ScAlBi₂O₆ [Cm, no. 8]; r2SCAN+D3(BJ) (remark: doubtful: the cell and its end members may not have kept one structure); E_mix (ref. ScBiO₃ and AlBiO₃, both C2/m) 21.42 meV/atom